According to transition-state theory on rev-vdW-DF2//r2SCAN+rVV10, the reaction GaCl(g) + NH2* → NH(GaHCl)* (insertion in a surface bond) at a surface Ga atom on otherwise H-terminated GaN(0001) (H on three top atoms in four, a neighbouring Ga bears H, 1.05 nm² cell) (remark: not checked against measurements; the surface rearranged as it relaxed) has a lg(r/s⁻¹) per free surface site, gas → TS, 1 Torr, 700 °C of -3.5, a lg(r/s⁻¹) per free surface site, gas → TS, 1 Torr, 900 °C of -2.4, a lg(r/s⁻¹) per free surface site, gas → TS, 1 Torr, 1100 °C of -1.6, a log10 k$_{ads}$→TS (k in s⁻¹) at 700 °C of -0.9, a log10 k$_{ads}$→TS (k in s⁻¹) at 900 °C of 1.5 and a log10 k$_{ads}$→TS (k in s⁻¹) at 1100 °C of 3.2.
According to r2SCAN + T-matrix and Boltzmann transport, the oxygen interstitial ($\mathrm{O_{i}}$) in ZB InP (neutral, 1e20 defects/cm³) (remark: this method missed its lab check; rough, as an atom is too loosely held to be harmonic) has an average rate of phonon scattering by defects at 0.5 THz from bond-stiffness changes alone of 0.042 ns⁻¹, an average rate of phonon scattering by defects at 1 THz from bond-stiffness changes alone of 44 ns⁻¹, an average rate of phonon scattering by defects at 1.5 THz from bond-stiffness changes alone of 24 ns⁻¹, an average rate of phonon scattering by defects at 2 THz from bond-stiffness changes alone of 44 ns⁻¹ and an average rate of phonon scattering by defects at 3 THz from bond-stiffness changes alone of 33 ns⁻¹.
At the r2SCAN level, polar orthorhombic Hf$_{0.5}$Zr$_{0.5}$O$_2$ (space group Pca2_1) with 6.25% of the cations replaced by Y and 3.12% of the anions replaced by F (stress-free, one quasi-random Hf15Zr15Y2O62F2 cell) (remark: not checked against measurements) shows a B$_H$ of 208 GPa and a shear modulus (Voigt–Reuss–Hill average) of 107 GPa.
According to r2SCAN, cubic Zr-Al compound Zr$_3$Al (space group Pm$\bar{3}$m) (r2SCAN structure) has a ρ₀λ product (constant mean free path approximation) of 14.6 ×10⁻¹⁶ Ω m².
At the rev-vdW-DF2 level, Ru(acac)2(CO)2 adsorbed on Ru(0001) precovered with 7.5 H per nm² (1.59 nm² cell, acac: acetylacetonate) shows a q$_{ads}$ (Bader) of -1.03 e, a work function change upon adsorption, ΔΦ of -1.21 eV and a maximum harmonic vibrational wavenumber of the adsorbate of 3118 cm⁻¹.
According to r2SCAN, an O atom (bonded to 3 In and 1 Zn; 3.28 Å from the defect) at interstitial H (charge +1; as a hydroxyl; nearest metals Zn at 2.5 Å, In at 2.6 Å, In at 2.6 Å, In at 2.7 Å and Ga at 2.9 Å) in a-InGaZnO$_4$ at a low density of 5.53 g/cm³ (remark: such values missed their lab check; a learned potential made the glass) has a ¹⁷O NMR quadrupolar coupling parameter C_Q of 3.66 MHz and an asymmetry parameter η of the electric field gradient tensor of 0.30.
According to HSE06, a substitutional phosphorus impurity at the oxygen site ($\mathrm{P_{O}}$) in low quartz (SiO$_2$) (net spin 1 μB at charge +2 and 2 μB at charge +1, in a metastable form at charge +1) (remark: it has rearranged away from the named sites; such energies were too low in their lab check) has a vertical emission energy for radiative capture of an electron by the defect in charge state +2 of 2.27 eV, a vertical optical ionization energy, electron to the conduction band, initial charge state +1 of 7.32 eV, a vertical photoluminescence energy for hole capture at charge +1 of 0.50 eV and a vertical hole photoionization energy of the defect in charge state +2 of 5.56 eV.
At the B2GP-PLYP-D3(BJ)//ωB97X-D3(BJ) level, gaseous GeF2Cl2 (name: dichlorodifluorogermane) (remark: not checked against measurements) shows an adiabatic ionization energy of 12.07 eV, a VEA of 0.30 eV, an EA (adiabatic) of 1.81 eV and a VDE of the anion of 3.63 eV.
At the LAK on r2SCAN geometries level, a Zn atom (with a share of the trapped electrons; neighbours O at 1.94 and 2.10 Å; nearest metal Zn at 2.40 Å; 4.4 Å from the defect) at an O vacancy holding one H (charge -1; as H on metal; the missing O was bonded to 2 In and 2 Zn; nearest metals Zn at 1.8 Å, In at 2.0 Å, In at 2.3 Å, Zn at 2.4 Å and Zn at 3.3 Å) in amorphous In-Zn oxide (In:Zn = 1:3) (remark: such values missed their lab check; a learned potential made the glass; it may ionize in a larger cell; metals trap two of the electrons, and in HSE06 such forms are almost never as stable as charge +1) shows a ⁶⁷Zn quadrupole coupling C_Q (eQV_zz/h) of 35.2 MHz and an asymmetry parameter η of the electric field gradient tensor of 0.86.
According to ωB97X-D3(BJ), the first-order saddle point along the gas-phase silylation pathway from ZnCl$_2$ + Si$_2$H$_6$ to Zn(SiH$_3$)Cl + SiH$_3$Cl (singlet path) has a bond-breaking Zn···Cl distance of 2.37 angstrom, a Mayer bond order (MBO) of the Zn–Cl bond being broken of 0.51, a breaking-bond distance r(Si–Si) of 2.66 angstrom, a Mayer bond order for the silicon–silicon bond being cleaved of 0.48, a distance between the Zn and Si atoms of the bond being made of 2.44 angstrom and a Mayer bond order of the incipient Zn···Si bond of 0.61.
According to DLPNO-CCSD(T)/CBS//B3LYP-D4 plus ωB97M-V/SMD solvation, Si-Si scission by H2O(l) (Si model cluster: Si(OH)$_3$-SiH$_3$) (1 further explicit water, in pure water, associative path) (remark: this method missed its lab check) has a Gibbs free energy of association of the separated reactants into the reactant complex at 25 °C of 13.9 kJ/mol, a ΔG of the first intermediate (adduct) vs. separated reactants at 25 °C of 71.6 kJ/mol, a Gibbs energy ΔG of the second TS (silicon–silicon bond cleavage and hydrogen transfer) relative to the separate reactants at 25 °C of 128.6 kJ/mol, a ΔG of the second intermediate vs. separated reactants (bond broken, new group bound to the center, 25 °C) of 112.9 kJ/mol, a free energy at 25 °C of the third activated complex (2 hydrogen transfers) with the separated reactants taken as zero of 121.5 kJ/mol and a ΔG(separated reactants → product complex) at 25 °C of -93.7 kJ/mol.
At the RPBE on r2SCAN+rVV10 geometries level, one silver atom on an unsupported, defect-free monolayer of 1T-TiS$_2$ (remark: not checked against measurements) shows a penetration barrier through the sheet from the landing site of 2.82 eV.